Calculated properties

Crystal  Case  Functional  Remark  Result
excess Ag atom in non-crystalline Ta50Si20N30  relaxed from the largest voids, site-averaged  r²SCAN  a learned potential made the glass  Bader charge of Ag (at rest) -0.64 e; Bader volume of Ag (at rest) 18.3 Å³; magnetic moment of Ag (at rest) 0.0 μB; distance from Ag to its nearest atom (at rest) 2.42 Å
Cl⁻ production by DEA to gas-phase OsOCl2 with OsOCl as the neutral fragment  -  ωB97M-V//ωB97X-D3(BJ)  not checked against measurements; includes a large, rough spin-orbit shift  thermochemical threshold energy at 0 K 0.13 eV